Calculated properties

Li7NbO6 in R3; HSE06; theoretical energy band gap 5.37 eV
CaPrCrO4 in Cmc21; r²SCAN+U (remark: 4f moments left out); maximum local magnetic moment 2.31 Bohr magnetons; μ_0M_s 0.00 T; energy advantage of parallel spin alignment over the best alternative arrangement -87 meV per magnetic atom
MgSi (magnesium silicide) in P2₁/m; r2SCAN; V/N 18.9 A^3/atom
Er2RuZn3 in R-3m, (10-11) surface; r2SCAN (remark: on (10−11), C next to Er, H to Er and Zn); energy barrier for CH₄ dissociation from the molecularly adsorbed state (r²SCAN) 0.85 eV; r2SCAN activation energy for CH₄ dissociation from the gas phase 0.603 eV; adsorption energy ΔE_ads of CH₄ dissociated into neighboring fragments, calculated with r2SCAN -0.63 eV; r2SCAN TS energy for CH₄ dissociation relative to the gas-phase molecule and clean surface 0.60 eV
BeCdGe2P4 in I-42m, (001) surface; r2SCAN; E_surf 0.97 J m-2
ZnCu₂SiTe₂S₂ in C2; r2SCAN; volumetric mass density 5.12 g/cm^3; energy relative to competing phases 54 meV per atom; cohesive energy per atom 3.46 eV per atom
intermetallic V₅Sn in Cmmm; PBEsol; volumetric mass density 7.31 g/cm^3; energy relative to competing phases 28 meV per atom; D(EF) 0.94 per eV per atom
imiterite (HgAg₂S₂) in P2₁/c; r²SCAN+rVV10; modulus of rigidity 14 GPa; E-modulus 41 GPa
CoTi₇C₁₆O₄₈ in P1̄; r2SCAN; volumetric mass density 2.71 g/cm^3; energy relative to competing phases 67 meV per atom; cohesive energy per atom 5.97 eV per atom
TiBi₇Si₈O₂₈ in P1; r2SCAN (remark: the magnetic order is undecided); maximum local magnetic moment 0.70 Bohr magnetons; μ_0M_s 0.02 T; energy advantage of parallel spin alignment over the best alternative arrangement 0.0 meV per magnetic atom
beta′-diarsenic tritelluride; r²SCAN+rVV10; volumetric mass density 6.18 g/cm^3; energy relative to competing phases 16 meV per atom; cohesive energy per atom 2.72 eV per atom [experiment: As2Te3 (C2/m): density = 6 g/cm³ (300 K), cohesive energy = 2.64 eV per atom (heats of formation)]
ZnV₂O₄ (zinc vanadium oxide) in I4₁/a; r²SCAN+U; formation energy -2.34 eV per atom
Ti₂Ge (titanium germanide) in I4/mcm, (1 0 1) facet; RPBE (remark: on (101), nearest to Ti); RPBE activation energy for H₂O* dissociation 0.27 eV; H₂O dissociation TS energy (RPBE) -0.50 eV; DFT-RPBE energy of side-by-side H₂O dissociation products -2.23 eV
Ni₈GeSi₇ in P1̄, interstitial B; r2SCAN (remark: sensitive to the k-mesh); E_bind (single B interstitial) -2.05 eV
BiSc₃Te₂ (bismuth scandium telluride) in C2/m; r²SCAN+rVV10; formation energy -1.16 eV per atom
Ga₂SiTe in I4̄2d, (1 1 0) facet; the study of adsorption in HSE06+D4 (starting from r²SCAN+rVV10's structures); HSE06+D4 adsorption energy of hydrogen -0.22 eV